CSi7 (space group P-4m2), neutral Si-on-C antisite, 32-atom cell
functional: PBE
density of states N(E) averaged over approximately EF ± 0.4 eV: 0.067 states/eV per atom